Computed values

Si, Fe_i migration, neutral charge state, unpaired electrons: 2 | DFT (r2SCAN) | energy barrier for migration in three dimensions 0.74 eV
LaAlO3, oxygen vacancy diffusion, rhombohedral, 2+ charge state | DFT (r2SCAN) (remark: not checked against measurements) | Em (second-shortest jump, 2.70 Å) 0.72 eV